DFT results

According to LDA, the Ge_Si^{×} defect in ordered TiSi0.5Ge1.5 in C222, No. 21 (36-atom cell, μ_i = μ_i(pure element)) (remark: doubtful: it includes the strain energy of another functional's geometry) has an energy of formation of 0.07 eV.

At the PBEsol level, the Fe_P^{×} defect in Fe3PW2 in P63/mmc, No. 194 (36-atom cell, μ_i = μ_i(pure element)) shows an energy of formation of 1.54 eV.

At the PBEsol level, the V_Al^{×} defect (site 1 of 3) in ordered In0.25Al0.75P0.25As0.75 in P3m1, No. 156 (32-atom cell, μ_i = μ_i(pure element)) shows an energy of formation of 4.19 eV.

According to PBEsol, a neutral Os vacancy in LaOs4As12 in Im-3 (34-atom cell, from the pure elements) has an energy of formation of 2.55 eV.

At the r2SCAN level, the v_Ta^{×} defect (site 2 of 2) in C6NbTa2V3 in P4mm, No. 99 (48-atom cell, μ_i = μ_i(pure element)) shows an energy of formation of 5.26 eV.

According to r2SCAN, the V_Zn^{×} defect (site 4 of 4) in CdS3Zn2 in Cm, No. 8 (36-atom cell, μ_i = μ_i(pure element)) has an energy of formation of 4.49 eV.

According to LDA, the V_S^{×} defect (site 3 of 3) in ordered Hg0.25Zn0.75S0.75Te0.25 in R3m, No. 160 (32-atom cell, μ_i = μ_i(pure element)) (remark: doubtful: it includes the strain energy of another functional's geometry) has an energy of formation of 5.28 eV.

According to PET-MAD-S 1.6 (machine-learned potential), the V_Pd^{×} defect (8-fold site) in Pd7Sb2Sn in I4/mmm, No. 139 (30-atom cell, μ_i = μ_i(pure element)) has an energy of formation of 0.95 eV.

At the LDA level, the Te_i^{×} defect in ordered Hg0.8Zn0.2Se0.2Te0.8 in I-4, No. 82 (30-atom cell, μ_i = μ_i(pure element)) (remark: doubtful: it includes the strain energy of another functional's geometry) shows an energy of formation of 1.44 eV.

At the MACE-MPA-0 (machine-learned potential) level, the V_Cs^{×} defect in CsRhSe2 in R3m, No. 160 (28-atom cell, μ_i = μ_i(pure element)) shows an energy of formation of 0.64 eV.

At the HSE06 level, the N_As^{×} defect in AsB3NP in Cm, No. 8 (24-atom cell, μ_i = μ_i(pure element)) (remark: doubtful: it includes the strain energy of another functional's geometry) shows an energy of formation of -0.18 eV.

According to MACE-MPA-0 (machine-learned potential), a neutral O vacancy (site 2 of 4) in Ti3GeO8 in P2 (24-atom cell, from the pure elements) has an energy of formation of 4.44 eV.

At the PBEsol level, the V_Cu^{×} defect in CuNi3Ti2 in P-3m1, No. 164 (36-atom cell, μ_i = μ_i(pure element)) shows an energy of formation of 1.85 eV.

According to r2SCAN+rVV10, the V_C^{×} defect (site 2 of 3) in C6Ti5Zr in P-3m1, No. 164 (48-atom cell, μ_i = μ_i(pure element)) has an energy of formation of 1.28 eV.

According to HSE06, a neutral vanadium-on-Cr antisite in AlCr4V in F-43m, No. 216 (24-atom cell, μ_i = μ_i(pure element)) (remark: doubtful: it includes the strain energy of another functional's geometry) has an energy of formation of -1.14 eV.

At the SevenNet-l3i5 (machine-learned potential) level, the V_Ni^{×} defect in MgNiSi in I4/mmm, No. 139 (30-atom cell, μ_i = μ_i(pure element)) shows an energy of formation of 1.55 eV.

According to BEEF-vdW, a neutral Zn vacancy (site 3 of 3) in Sr4Zn3Si in Pmm2 (32-atom cell, from the pure elements) (remark: doubtful: it includes the strain energy of another functional's geometry) has an energy of formation of 0.67 eV.

At the HSE06 level, the Rh_Ru^{×} defect in Al3Rh2Ru in P4/mmm, No. 123 (24-atom cell, μ_i = μ_i(pure element)) (remark: doubtful: it includes the strain energy of another functional's geometry) shows an energy of formation of -1.18 eV.

According to r2SCAN+D3(BJ), a neutral He interstitial in Cs2PtP2 in Cmcm (30-atom cell, from the pure elements) (remark: doubtful: it includes the strain energy of another functional's geometry) has an energy of formation of 0.34 eV.

According to r2SCAN, a neutral N vacancy (site 5 of 8) in In3Al5N8 in Cm (48-atom cell, from the pure elements) has an energy of formation of 2.50 eV.

At the r2SCAN level, the V_Sn^{×} defect (site 2 of 4) in Sn7Y3 in Cmmm, No. 65 (30-atom cell, Y-rich growth conditions) shows an energy of formation of 0.68 eV.

According to r2SCAN, the H_i^{×} defect in ordered Zr0.75Ti0.25N in Cmmm, No. 65 (32-atom cell, μ_i = μ_i(pure element)) has an energy of formation of 1.42 eV.

At the PET-OMat-S (machine-learned potential) level, the V_Zn^{×} defect (site 2 of 2) in GaIr4MgZn2 in P4/mmm, No. 123 (32-atom cell, μ_i = μ_i(pure element)) shows an energy of formation of 3.10 eV.

According to vdW-DF-C09, the V_In^{×} defect in ordered In0.4Al0.6Sb in I-4m2, No. 119 (30-atom cell, μ_i = μ_i(pure element)) (remark: doubtful: it includes the strain energy of another functional's geometry) has an energy of formation of 2.34 eV.